Computed values

Q: What does HISS give for a neutral vacant Pd site (VPd) in orthorhombic Ca₂PdCuAl₄ (Amm2) (32-atom supercell)?
A: The density of states within about 0.4 eV of the Fermi energy is 0.304 states/eV per atom.

Task: estimate the hybrid DFT (HSE06) result for the (110) facet of tetragonal Mn₄Co₃Ni (P4/mmm) (t_film = 8.0 Å).
Answer: calculated energy band gap 0.00 eV

Task: estimate the DFT (PBEsol) result for Zn on the Cu site (ZnCu) (6-fold site) in trigonal GdCuCd (P31m) (site fraction 1/9) (remark: doubtful).
Answer: net μ_spin per cell 65.09 μB

Task: estimate the PET-OMat-S+D3(BJ) (machine-learned potential) result for Pt2AgS3 (P-3m1).
Answer: volume 17.9 Å3/atom

Q: What does rev-vdW-DF2 give for Bi on the Se site (BiSe) (site 2 of 5) in monoclinic ordered HfS₀.₇₅Se₁.₂₅ (Pm) (site fraction 1/10) (remark: doubtful)?
A: The net μ_spin per cell is 0.109 μB and the largest on-site spin moment is 0.028 μB.

Q: What does DFT (r2SCAN) give for the (101̄0) facet of hexagonal CoMoAs₂ (P6₃/mmc) (t_film = 11.8 Å)?
A: The mean NN distance is 2.374 Å, the film thickness t from the outermost nuclear positions is 11.01 Å and the minimum nearest-neighbour distance is 2.275 Å.

Q: What does r2SCAN+rVV10 give for tetragonal La₂RhNiB₂N₂ (P4̄m2)?
A: The density of states within about 0.4 eV of the Fermi energy is 0.276 states/eV per atom.

Task: estimate the hybrid DFT (HSE06) result for Zn substituting for In (site 2 of 5) in Sr2MgIn7 (P-4m2) (1 in 28).
Answer: density of states within about 0.4 eV of the Fermi energy 0.246 states/eV per atom

Q: What does DFT (PBEsol) give for the (100) facet of tetragonal SrCo₂Ga₂ (I4/mmm) (t_film = 6.2 Å)?
A: The magnetic moment is 0.31 μB per atom.

Q: What does rev-vdW-DF2 give for the (110) facet of tetragonal PtAg₅ (P4/mmm) (t_film = 8.0 Å)?
A: The density of states within about 0.2 eV of the Fermi energy is 0.377 states/eV per atom.

Task: estimate the DFT (PBEsol) result for neutral Ar at an interstitial site (Arᵢ) in rhombohedral AuAlS₂ (R3̄m) (64-atom simulation cell, with respect to the elemental phases).
Answer: formation energy 2.29 eV

Task: estimate the SevenNet-0 (machine-learned potential) result for a neutral Ca self-interstitial (Caᵢ) in tetragonal CaFeB (P4/nmm) (24-atom simulation cell, with respect to the elemental phases).
Answer: formation energy 3.57 eV

Task: estimate the DFT (PBEsol) result for a neutral vacant Ru site (VRu) (next to 2 Co, 4 Mo, 4 Rh and 2 Ru) in monoclinic MoRuRhCo (Pm) (32-atom supercell).
Answer: density of states within about 0.4 eV of the Fermi energy 0.862 states/eV per atom

Q: What does hybrid DFT (HSE06) give for the (100) surface of K5AuCl4 (C2/m) (12.9 Å film)?
A: The mean NN distance is 3.086 Å, the film thickness t from the outermost nuclear positions is 12.41 Å and the minimum nearest-neighbour distance is 2.936 Å.

Task: estimate the hybrid DFT (HSE06) result for orthorhombic In₂Al₂PSbAs₂ (Cmm2).
Answer: polycrystalline shear wave velocity 2.753 km s⁻¹ and ΘD (elastic) 306.8 K

Q: What does DFT (r2SCAN) give for tetragonal ZrRhPdAl (I4̄m2) (remark: doubtful: the average over energy may be far from the value at the Fermi level itself, and can even change the other way)?
A: The density of states within about 0.4 eV of the Fermi energy is 0.506 states/eV per atom.

Q: What does AM05 give for a neutral vacant N site (VN) (site 2 of 3) in orthorhombic ordered Zr₀.₁₂₅Ti₀.₈₇₅N (Cmmm) (32-atom simulation cell, with respect to the elemental phases) (remark: doubtful: it includes the strain energy of another functional's geometry)?
A: The formation energy is 3.27 eV.

Q: What does SevenNet-l3i5 (machine-learned potential) give for a neutral Au self-interstitial (Auᵢ) in rhombohedral Mg₄AuSn (R3̄m) (24-atom simulation cell, with respect to the elemental phases)?
A: The formation energy is -0.67 eV.

Q: What does DFT (PBEsol) give for the (112̄0) facet of trigonal KCrS₂ (P3̄m1) (t_film = 7.2 Å)?
A: The largest on-site spin moment is 2.775 μB.

Task: estimate the DFT (LDA) result for monoclinic K₂CdGeSe₃S (Cm) (remark: doubtful).
Answer: electron band mass 0.50 m_e

Task: estimate the DFT (PBEsol) result for O on the S site (OS) in tetragonal CaAg₂GaS₄ (I4̄2m) (site fraction 1/16).
Answer: substitutional energy -1.06 eV

Task: estimate the DFT (LDA) result for tetragonal Nb₃Te₂ (I4/mmm).
Answer: density of states within about 0.2 eV of the Fermi energy 0.512 states/eV per atom

Q: What does PET-OMat-S (machine-learned potential) give for neutral antisite B on the P sublattice (BP) in trigonal Ga₃BN₃P (P3m1) (32-atom simulation cell, with respect to the elemental phases)?
A: The formation energy is 3.31 eV.

Q: What does DFT (r2SCAN) give for the (111) facet of cubic Cs₂CeCl₆ (Fm3̄m) (t_film = 12.2 Å)?
A: The E_vac − E_CBM is 5.35 eV.